Computed values

Compound & Theory & Ideal work of separation (W$_{sep}$) [J m-2] & Shortest film–substrate distance [Å] & Interfacial dipole energy [eV] \\
\hline
P21/m In6S7(100) on Fd-3m Ge(110) & r2SCAN+rVV10 & 1.35 & 2.24 & 0.131 \\